[r2SCAN+rVV10//rev-vdW-DF2] SiH₃SiH₂ adsorbed on the Si-terminated (101̄1) surface of hexagonal MoSi₂ (remark: the same calculation in rev-vdW-DF2 missed its lab check; a bond is so stretched that an adsorbate may be little more than its pieces; some starts fell apart, so it may be short-lived): ΔE_form (ref. SiH₄(g) and H₂(g)) = -1.12 eV
[r2SCAN] a-InGaZnO (In:Ga:Zn = 3:2:1) with one O atom replaced by Cl, O site, original bond lengths 1.97 Å (Ga) and 2.12, 2.19, 2.22 Å (In), Fermi energy at the CBM, relative to ½Cl₂ and ½O₂ (remark: a learned potential made the glass; not checked against measurements; one site in one model): defect formation energy E^f[X^q] for q = +1 = 1.87 eV, defect formation energy E^f[X^q] for q = -1 = 4.50 eV
[r2SCAN+rVV10//rev-vdW-DF2] SiClF adsorbed on CsCl-type RuSi(110) with Ru/Si termination (remark: the same calculation in rev-vdW-DF2 missed its lab check): E_f (vs. HF(g), SiH₄(g), HCl(g), H₂(g)) = -3.18 eV
[DD-PBE0] nitrogen-on-oxygen substitutional defect in InGaZnO₄ (amorphous, low density, 5.24 g/cm³), n-type limit (EF at the CBM), chemical potentials set by ½N₂ and ½O₂, original first shell of the O site: Zn at 2.00 Å, In at 2.04 and 2.05 Å (remark: a learned potential made the glass; not checked against measurements, and a related check on crystals missed; one site in one model): defect formation energy E^f[X^q] for q = +1 = 5.51 eV, defect formation energy E^f[X^q] for q = -1 = 3.18 eV
[HSE06] an O vacancy near the interface of HfO2 on Si(001), 2.6 Å into the amorphous HfO2 from interface 2, the lower (001) face of Si against HfO2, at a site bonded to 3 Hf, Fermi level at the VBM of Si, against O2 molecules (remark: one site in one model; a lower structure may be missing; not checked against measurements): E^f (q = +2) = 3.30 eV
[r2SCAN] O-site vacancy in 1:3 In:Zn amorphous oxide (cation atomic ratio), mean across sites, EF at CBM, reservoir ½O₂ (remark: a learned potential made the glass; not checked against measurements): defect formation energy E^f[X^q] for q = +2 = 2.62 eV
[r2SCAN+rVV10//rev-vdW-DF2] COH adsorbed on Si-terminated IrSi(011) (axes b < a < c) (remark: the same calculation in rev-vdW-DF2 missed its lab check): formation energy taking CH₄(g), H₂O(g) and H₂(g) as reference states = 2.09 eV
[r2SCAN+rVV10//rev-vdW-DF2] Mo(NH)Cl5 adsorbed on Mo/N-terminated β-Mo2N(001) (remark: the same calculation in rev-vdW-DF2 missed its lab check; may include the slab's own magnetism; some starts fell apart, so it may be short-lived): formation energy (reference phases: Mo(s), HCl(g), NH₃(g), H₂(g)) = -6.20 eV
[optB88-vdW//rev-vdW-DF2] AlCl₂ adsorbed on NiAl(110) exposing both Al and Ni atoms (remark: the same calculation in rev-vdW-DF2 missed its lab check): formation energy relative to Al(s), HCl(g) and H₂(g) = -3.60 eV
[r2SCAN+rVV10//rev-vdW-DF2] adsorbed CF₂ on Mo(110) (remark: the same calculation in rev-vdW-DF2 missed its lab check; some starts fell apart, so it may be short-lived): formation energy taking HF(g), CH₄(g) and H₂(g) as reference states = 2.20 eV
[HSE06 (relaxed in HSE06)] Cl on O's site in amorphous In-Ga-Zn oxide (In:Ga:Zn = 1:2:1), mean over sites, Fermi level at the conduction band minimum, against ½Cl2 and ½O2 (remark: a learned potential made the glass; not checked against measurements; some of its traps are shallow in r2SCAN, and may ionise in a larger cell): defect formation energy E^f[X^q] for q = -1 = 2.91 eV
[r2SCAN+rVV10//rev-vdW-DF2] cyclo[C(CH(CH3)2)CHCH2C(CH3)CHCH] adsorbed on Ru(10-11) (remark: the same calculation in rev-vdW-DF2 missed its lab check): ΔE_form (ref. CH₄(g) and H₂(g)) = 6.47 eV